Simulation summary

The Ga_Sn defect in rutile tin dioxide (P42/mnm, No. 136) (charge +1, spin 1, about C2v symmetry, nucleus: Sn with 6 O at 2.02 to 2.19 Å, 2.19 Å from the atom with the most spin, mean of 2 alike) was studied in r2SCAN on HSE06 geometries (remark: the isotropic part lacks core polarization), where its Fermi contact term of the ¹¹⁹Sn hyperfine interaction equals 62.0 MHz and its A_dip(¹¹⁹Sn) (A∥ = A_iso + 2A_dip) equals 3.01 MHz.

Within r2SCAN on HSE06 geometries, a N_i-Sn_Si pair in silicon (charge 0, spin 1/2, about Cs symmetry, nucleus: Sn with 4 Si at 2.55 to 2.64 Å, part of the defect, 3.22 Å from the atom with the most spin) (remark: sensitive to the k-mesh; the isotropic part lacks core polarization) is found to have a Fermi contact term of the ¹¹⁹Sn hyperfine interaction of -641 MHz and an A_dip(¹¹⁹Sn) (A∥ = A_iso + 2A_dip) of 32.1 MHz.

C on O's site next to Sn on Si's site in alpha-quartz SiO2 (P3221) (charge -1, spin 1/2, about C1 symmetry, nucleus: Sn with 3 O at 1.96 Å and 1 C at 2.02 Å, part of the defect, 2.02 Å from the atom with the most spin) was studied in DD-PBE0 on HSE06 geometries (remark: the isotropic part lacks core polarization), where its Fermi contact term of the ¹¹⁹Sn hyperfine interaction equals 723 MHz and its A_dip(¹¹⁹Sn) (A∥ = A_iso + 2A_dip) equals -32.5 MHz.